formula  space group  system  functional  remark  result
gas-phase dissociative electron attachment e⁻ + MgCp(SH) → MgCp + SH⁻  -  -  ωB97M-V//ωB97X-D3(BJ)  not checked against measurements  thermochemical threshold at 0 K 1.47 eV
amorphous hydrogenated silicon carbide (a-SiC:H) containing 42 at.% hydrogen (Si40C44H60 model)  -  one NH3 molecule, at the transition state in the bottleneck of one cell, centered 1.47 Å from the nearest atom of the unperturbed glass, shortest contact H···H 1.69 Å  r2SCAN+rVV10  the glass is a bond-switching model; a lower path may be missing  guest harm. vib. freq. (highest, glass fixed) 3600 1/cm; ω_harm of the guest (2nd highest mode, fixed host) 3530 1/cm; harmonic wavenumber ν̃ of the 3rd highest guest mode in a rigid glass matrix 3430 1/cm; 4th highest harmonic frequency of the guest (host atoms fixed) 1640 1/cm; 5th highest harmonic frequency of the guest (host atoms fixed) 1610 1/cm; 6th highest harmonic frequency of the guest (host atoms fixed) 1120 1/cm
an N dangling bond (backed by three Ga) near the interface of Al2SiO5 on GaN(0001)  -  1.1 Å into the GaN from interface 2, the N face, (000-1), of GaN against Al2SiO5, total charge 0, reaction: N• + H2 → N-H + H  HSE06 hybrid DFT  one path at one site in one model; the start was held apart, and is no minimum; the released atom ends up bonded, not free; not checked against measurements  formation energy of the initial state from the neutral dangling bond and gas-phase H2 0.75 eV
InGaZnO4 (amorphous, quench rate = 3 K/ps)  -  O atom (bonded to 2 In, 1 Ga and 1 Zn; 3.05 Å from the defect) at an O vacancy holding two H (charge +2; as one H on metal and a hydroxyl; the missing O was bonded to 3 In and 1 Zn; nearest metals In at 2.1 Å, In at 2.1 Å, In at 2.6 Å, Zn at 2.7 Å and Ga at 3.2 Å)  r2SCAN meta-GGA  such values missed their lab check; a learned potential made the glass; the sign means little, as η is near 1  C_Q(¹⁷O) 1.87 MHz; asymmetry parameter of the nuclear quadrupole interaction 0.92
WSi2  I4/mmm  Na migration by the vacancy mechanism, on Si's site, paired with a vacancy of Si  PBEsol on r2SCAN geometries  the same calculation in r2SCAN missed its lab check; may not be converged with the cell's size  diffusion activation energy at constant vacancy concentration 0.96 eV
α-cristobalite SiO2(101) with 4.9 single silanols per nm²  -  band of the O-H stretch of weakly hydrogen-bonded OH bonded to Si (2 modes per cell) at the reacting site before the step O-H* + SiMe2(NMe2)2 → O-SiMe(NMe2)2* + CH4, 1.6 nm² cell  DFT (PBEsol)  not checked against measurements; rough, from few k-points  infrared intensity per cell, sum of the two in-plane polarizations 1100 km/mol
HCOOH* → HCO* + OH* on Ru(10-15)  -  -  r2SCAN+rVV10//rev-vdW-DF2  not checked against measurements  ΔE_rxn (species adsorbed separately) -1.16 eV
elementary step Si3H8* → SiH3SiH2* + SiH3* over silicon-terminated ZrSi2(021) indexed with c < a < b  -  -  r2SCAN+rVV10//rev-vdW-DF2  the same calculation in rev-vdW-DF2 missed its lab check; the saddle is mainly another motion than the bond's breaking  ETS − E(gas-phase reactant) -0.70 eV
amorphous HfO2 with 6.7 OH per nm²  -  (cyclopentadienyl)tris(dimethylamido)hafnium adsorbed on a full inhibitor layer of methanethiol (bound by MeSH + OH* → CH3S* + H2O; 3.3 per nm²), 1.19 nm² cell  transition-state theory on rev-vdW-DF2//r2SCAN+rVV10  not checked against measurements; one patch of a glass that a learned potential made; with estimated vibrations  Ea(molecular desorption, 250 °C) in the Arrhenius rate law 0.77 eV; lg(k_des/s⁻¹), molecular desorption, T = 150 °C 9.9; lg(k_des/s⁻¹), molecular desorption, T = 250 °C 11.7; lg(k_des/s⁻¹), molecular desorption, T = 350 °C 12.9
gaseous Ru(CO)4(PH3)  -  name: tetracarbonyl(phosphine)ruthenium  binary-encounter-Bethe (BEB) theory on Hartree-Fock orbitals with an ωB97M-V threshold  not checked against measurements; Hartree-Fock's electronic state may differ from DFT's  peak total electron-impact ionisation cross-section 19.3 Å²; electron energy at the ionization cross section maximum 86 eV
an isolated pair of neutral Ar and Ru atoms  -  lowest electronic state found, relative to the separate atoms  scalar-relativistic PBE0  not checked against measurements  E_int at R = 0.25 Å 8447.2 eV; E_int at R = 0.3 Å 5602.8 eV; E_int at R = 0.35 Å 3886.1 eV; E_int at R = 0.4 Å 2699.3 eV; E_int at R = 0.45 Å 1932.9 eV; E_int at R = 0.5 Å 1424.4 eV
β-Si3N4  P63/m  interstitial Ar, in the lowest form on its migration path  HSE06 hybrid DFT  not checked against measurements  relaxation volume of the defect with charge 0 5.1 Å³